First-principles data

r2SCAN meta-GGA gives NbW2SiGe5 (Cm) (remark: doubtful: it includes the strain energy of another functional's geometry) a ΔE_f of -0.05 eV/atom.